DFT results

| crystal | symmetry | system | functional | remark | equilibrium activation energy of diffusion by Al vacancies, from its most stable site (Au-rich) [eV] | equilibrium activation energy of diffusion by Al vacancies, from its most stable site (Al-rich) [eV] |
|---|---|---|---|---|---|---|
| AuAl2 | Fm-3m | dissolved Be, rich limits set by the pure elements or spontaneous vacancies, ignoring other compounds | RPBE on r2SCAN geometries | the same calculation in r2SCAN missed its lab check | 1.83 | 2.92 |